DFT results

## amorphous oxide with a metal composition of In:Ga:Zn = 3:2:1, O atom (bonded to 2 Ga and 1 Zn; 3.41 Å from the defect) at an O vacancy holding two H (charge +2; as one H on metal and a hydroxyl; the missing O was bonded to 2 In, 1 Ga and 1 Zn; nearest metals Zn at 1.8 Å, Ga at 1.9 Å, In at 2.8 Å, In at 2.8 Å and In at 3.2 Å)
LAK on r2SCAN geometries results
remark: such values missed their lab check; a learned potential made the glass; the sign means little, as η is near 1
¹⁷O NMR quadrupolar coupling parameter C_Q: 4.54 MHz

## amorphous In-Zn-O with In:Zn = 2:1, O atom (bonded to 2 In and 1 Zn at 2.02 to 2.29 Å), defect-free, quenched sample 8
r2SCAN with semicore states results
remark: such values missed their lab check; a learned potential made the glass
¹⁷O NMR quadrupolar coupling parameter C_Q: 4.63 MHz

## amorphous In-Ga oxide (In:Ga = 2:1), O atom (neighbours In at 2.02 Å (which has 4 O), In at 2.09 Å (5 O), In at 2.12 Å (4 O); 3.28 Å from the defect) at interstitial H (charge -1; as H on metal; nearest metals In at 1.8 Å, In at 2.0 Å, Ga at 2.7 Å, In at 3.5 Å and In at 3.6 Å)
r²SCAN results
remark: such values missed their lab check; a learned potential made the glass; usually not the lowest form at this charge; includes a lasting rearrangement of the glass
¹⁷O NMR quadrupolar coupling parameter C_Q: 6.06 MHz
η (EFG): 0.40

## amorphous In-Ga-O with In:Ga = 1:5, O atom (bonded to 1 In and 2 Ga; 2.82 Å from the defect) at interstitial H (charge -1; as H on metal; nearest metals Ga at 1.5 Å, Ga at 2.6 Å, Ga at 2.7 Å, In at 2.8 Å and Ga at 3.1 Å)
LAK on r2SCAN geometries results
remark: such values missed their lab check; a learned potential made the glass; usually not the lowest form at this charge; includes a lasting rearrangement of the glass; the sign means little, as η is near 1
¹⁷O NMR quadrupolar coupling parameter C_Q: 4.45 MHz

## amorphous Ga-Zn oxide (Ga:Zn = 5:1), O atom (bonded to 2 Ga and 1 Zn; 3.31 Å from the defect) at an O vacancy holding one H (charge +1; as H on metal; the missing O was bonded to 3 Ga; nearest metals Ga at 1.8 Å, Ga at 1.8 Å, Ga at 2.0 Å, Zn at 2.9 Å and Ga at 3.0 Å)
HSE06 on r2SCAN geometries results
remark: such values missed their lab check; a learned potential made the glass
¹⁷O NMR quadrupolar coupling parameter C_Q: 4.73 MHz

## amorphous Ga-Zn-O with Ga:Zn = 1:5, O atom (bonded to 2 Ga and 2 Zn at 1.82 to 2.50 Å), defect-free, quenched sample 7
LAK on r2SCAN geometries results
remark: such values missed their lab check; a learned potential made the glass; the sign means little, as η is near 1
¹⁷O NMR quadrupolar coupling parameter C_Q: 3.20 MHz

## amorphous In-Ga-O with In:Ga = 1:2, O atom (neighbours Ga at 1.81 Å (which has 4 O), Ga at 1.95 Å (5 O), In at 2.22 Å (6 O); 2.66 Å from the defect) at an O vacancy (charge 0; the missing O was bonded to 1 In and 3 Ga; nearest metals Ga at 1.6 Å, Ga at 1.7 Å, Ga at 2.3 Å, In at 2.7 Å and Ga at 3.2 Å)
HSE06 on r2SCAN geometries results
remark: such values missed their lab check; a learned potential made the glass; the sign means little, as η is near 1
¹⁷O NMR quadrupolar coupling parameter C_Q: -4.26 MHz
η (EFG): 0.90

## amorphous In-Zn-O with In:Zn = 1:2, O atom (bonded to 3 In and 1 Zn; to 3 In without the defect; 2.83 Å from the defect) at an O vacancy holding one H (charge -1; as H on metal; the missing O was bonded to 2 In and 2 Zn; nearest metals Zn at 1.9 Å, In at 1.9 Å, Zn at 2.4 Å, In at 2.6 Å and Zn at 3.0 Å)
LAK on r2SCAN geometries results
remark: such values missed their lab check; a learned potential made the glass; it may ionize in a larger cell; metals trap two of the electrons, and in HSE06 such forms are almost never as stable as charge +1; the sign means little, as η is near 1
¹⁷O NMR quadrupolar coupling parameter C_Q: -2.28 MHz

## amorphous oxide with a metal composition of In:Ga:Zn = 1:4:1, O atom (bonded to 1 In, 2 Ga and 1 Zn; 2.51 Å from the defect) at an O vacancy holding one H (charge -1; as H on metal; the missing O was bonded to 1 In, 1 Ga and 1 Zn; nearest metals Zn at 2.2 Å, Ga at 2.2 Å, In at 2.5 Å, Ga at 2.8 Å and Zn at 3.1 Å)
LAK on r2SCAN geometries results
remark: such values missed their lab check; a learned potential made the glass; it may ionize in a larger cell; metals trap two of the electrons, and in HSE06 such forms are almost never as stable as charge +1
¹⁷O NMR quadrupolar coupling parameter C_Q: -1.47 MHz

## amorphous Ga-Zn-O with Ga:Zn = 2:1, O atom (bonded to 2 Ga and 1 Zn; 2.85 Å from the defect) at an O vacancy (charge 0; the missing O was bonded to 2 Ga and 1 Zn; nearest metals Ga at 1.4 Å, Ga at 1.5 Å, Zn at 2.1 Å, Zn at 3.1 Å and Ga at 3.1 Å)
HSE06 on r2SCAN geometries results
remark: such values missed their lab check; a learned potential made the glass
¹⁷O NMR quadrupolar coupling parameter C_Q: 5.27 MHz

## amorphous oxide with a metal composition of In:Ga:Zn = 10:1:1, O atom (bonded to 3 In at 2.09 to 2.11 Å), defect-free, quenched sample 5
r2SCAN with semicore states results
remark: such values missed their lab check; a learned potential made the glass
¹⁷O NMR quadrupolar coupling parameter C_Q: 5.17 MHz

## amorphous In-Zn-O with In:Zn = 5:1, O atom (bonded to 3 In; 3.44 Å from the defect) at an O vacancy (charge 0; the missing O was bonded to 3 In; nearest metals In at 2.3 Å, In at 2.3 Å, In at 2.4 Å, In at 2.8 Å and In at 3.2 Å)
r²SCAN results
remark: such values missed their lab check; a learned potential made the glass
¹⁷O NMR quadrupolar coupling parameter C_Q: 4.79 MHz
η (EFG): 0.48

## amorphous oxide with a metal composition of In:Ga:Zn = 2:3:1, O atom (bonded to 1 In and 2 Zn; 3.02 Å from the defect) at an O vacancy holding one H (charge -1; as H on metal; the missing O was bonded to 1 In, 1 Ga and 2 Zn; nearest metals Zn at 1.8 Å, Zn at 1.9 Å, Ga at 2.1 Å, In at 2.4 Å and In at 3.4 Å)
HSE06 on r2SCAN geometries results
remark: such values missed their lab check; a learned potential made the glass; metals trap two of the electrons, and in HSE06 such forms are almost never as stable as charge +1
¹⁷O NMR quadrupolar coupling parameter C_Q: 3.11 MHz

## amorphous Ga-Zn-O with Ga:Zn = 1:1, O atom (bonded to 3 Zn at 1.90 to 1.92 Å), defect-free, quenched sample 3
LAK on r2SCAN geometries results
remark: such values missed their lab check; a learned potential made the glass
¹⁷O NMR quadrupolar coupling parameter C_Q: 4.85 MHz

## amorphous oxide with a metal composition of In:Ga:Zn = 3:1:1, O atom (bonded to 2 In and 1 Zn; 3.32 Å from the defect) at an O vacancy with one H 2.2 Å away (charge -1; as H on metal; the missing O was bonded to 2 In and 1 Zn; the metals nearest to the vacant site are In at 1.6 Å, Zn at 1.7 Å, In at 2.4 Å, Ga at 3.3 Å and In at 3.5 Å)
r²SCAN results
remark: such values missed their lab check; a learned potential made the glass; it may ionize in a larger cell; metals trap two of the electrons, and in HSE06 such forms are almost never as stable as charge +1
¹⁷O NMR quadrupolar coupling parameter C_Q: 5.20 MHz
η (EFG): 0.47

## amorphous In-Zn-O with In:Zn = 1:5, O atom (bonded to 4 Zn; to 5 Zn without the defect; 3.51 Å from the defect) at interstitial H (charge +1; as a hydroxyl; nearest metals Zn at 2.4 Å, Zn at 2.6 Å, Zn at 2.6 Å, Zn at 2.8 Å and Zn at 2.9 Å)
r²SCAN results
remark: such values missed their lab check; a learned potential made the glass; includes a lasting rearrangement of the glass
¹⁷O NMR quadrupolar coupling parameter C_Q: -1.94 MHz
η (EFG): 0.82

## amorphous Ga-Zn-O with Ga:Zn = 1:2, O atom (bonded to 1 Ga and 2 Zn; 2.56 Å from the defect) at interstitial H (charge -1; as H on metal; nearest metals Zn at 1.6 Å, Zn at 1.8 Å, Ga at 3.2 Å, Ga at 3.4 Å and Zn at 3.5 Å)
HSE06 on r2SCAN geometries results
remark: such values missed their lab check; a learned potential made the glass; usually not the lowest form at this charge; includes a lasting rearrangement of the glass
¹⁷O NMR quadrupolar coupling parameter C_Q: 4.60 MHz

## amorphous In-Ga-O with In:Ga = 3:1, O atom (bonded to 2 In and 1 Ga at 1.90 to 2.07 Å), defect-free, quenched sample 8
LAK on r2SCAN geometries results
remark: such values missed their lab check; a learned potential made the glass
¹⁷O NMR quadrupolar coupling parameter C_Q: 4.13 MHz